r²SCAN with half a core hole run on amorphous In-Zn-O with In:Zn = 5:1, O atom (neighbours Zn at 1.92 Å (which has 4 O), In at 2.05 Å (5 O), In at 2.12 Å (5 O); 2.47 Å from the defect) at an O vacancy (charge +2; the missing O was bonded to 3 In; nearest metals In at 2.2 Å, In at 2.4 Å, In at 2.7 Å, Zn at 2.9 Å and In at 3.4 Å), 1 eV smearing, energy calibration from the experimental ZnO peak position (remark: such values missed their lab check; a learned potential made the glass) finished: leading-edge position of the O K-edge XAS at σ_abs = 0.25 Mb = 530.74 eV, center of mass of the O K-edge XAS spectrum between 528 and 548 eV = 538.48 eV, position of the 1st of 3 absorption peaks at the O K edge = 534.9 eV, O K-edge photoabsorption peak location (no. 2 of 3) = 542.2 eV, energy of the 3rd of 3 peaks in the O K-edge XAS spectrum = 544.2 eV
rev-vdW-DF2 run on splitting of an adsorbed O₂ molecule into 2 O adatoms on O-precovered Ir(211), initial O coverage 9.1 nm⁻², 1.09 nm² surface supercell (remark: not checked against measurements; the layer rearranges into a higher form than its reference, and a lower one may exist; the layer has a lower arrangement that the search missed; the search may have missed a lower arrangement of the layer) finished: Δ_rE for separately adsorbed species = -1.28 eV
r2SCAN meta-GGA run on zinc-blende ZnS in F-43m, P on S's site, net spin 0 μB at charge +1 and 1 μB at charge 0 (remark: the spin is unsure; one charge would lose its carrier to a band; one vibration describes it poorly; such values missed their lab check) finished: effective vibrational energy ħΩ of the charge +1 state along the +1/0 configuration coordinate = 29 meV, Huang–Rhys factor for lattice relaxation after the charge-state change +1 → 0, evaluated in charge state 0 = 110, effective vibrational energy ħΩ of the charge 0 state along the +1/0 configuration coordinate = 27 meV
r²SCAN+rVV10 run on Sb_5 cluster on the clean RuAl(110) surface, lowest-energy structure found, unreacted with the surface (remark: this method missed its lab check; the program warned about an electronic state; the slab's magnetism may be an artefact) finished: energy per atom to break the cluster up completely into isolated adatoms on the surface = 0.06 eV, adatom detachment energy (one atom, final state an isolated adatom) = 0.21 eV, E_b = (E_slab + n E_atom − E_cluster/slab)/n = 4.40 eV, energy cost of dividing into two surface-bound clusters with 3 and 2 atoms = 0.26 eV
LC-ωPBE-D3(BJ)/SMD//B3LYP-D4 with no outer waters run on aqueous complexation [In(C₆H₄O₂)₂(H₂O)₂]⁻ + C₆H₄O₂²⁻ = [In(C₆H₄O₂)₃]³⁻ + 2 H₂O, ligand, in any protonation state: catecholate (remark: the same calculation in ωB97M-V/SMD missed its lab check; the method's mean absolute error on like measurements is 10.4 log units) finished: log10 K_assoc at T = 25 °C = 20.4
DD-PBE0 on HSE06 geometries run on 4H-SiC, interstitial iridium atom (Irᵢ), 4H polytype, charge +2, spin 1/2, about Cs symmetry, nucleus: Ir with 6 C at 2.17 to 2.36 Å and 5 Si at 2.18 to 2.63 Å, part of the defect and with the most spin (remark: transition-metal guests' couplings missed their lab check; this charge is never the stable one; sensitive to the k-mesh; the orbital term is left out, and may be large; the isotropic part lacks core polarization) finished: anisotropic ¹⁹³Ir hyperfine constant b (A∥ = a + 2b) = 14.9 MHz
HSE06 ΔSCF on r²SCAN geometries run on amorphous Ga-Zn oxide (Ga:Zn = 2:1), O atom (neighbours Ga at 1.79 Å (which has 4 O), Ga at 1.82 Å (4 O), Zn at 2.10 Å (5 O); 3.01 Å from the defect) at an O vacancy (charge +2; the missing O was bonded to 3 Ga; nearest metals Ga at 2.0 Å, Ga at 2.5 Å, Ga at 3.1 Å, Ga at 3.5 Å and Ga at 3.5 Å) (remark: not checked against measurements; a learned potential made the glass; without the cell's charged background, about 0.2 eV higher per unit of positive charge) finished: O 1s XPS binding energy shift vs. the mean over O atoms in the defect-free film = -0.16 eV
HISS run on O vacancy near the interface of orthorhombic Hf₀.₅Zr₀.₅O₂(100) on amorphous SiO₂, 5.0 Å into the amorphous SiO2 from interface 1, total charge 0, reaction: Si-Si + HF → Si-F + H-Si (remark: one path at one site in one model; may include a change elsewhere in the stack; not checked against measurements) finished: initial-state energy, E_IS, with the lone neutral site and HF in the gas phase as the energy zero = -0.29 eV, relative energy of the transition state (zero: separated neutral site and HF gas molecule) = 1.24 eV, FS energy referenced to the separated reactants, neutral site and gas-phase HF = -1.97 eV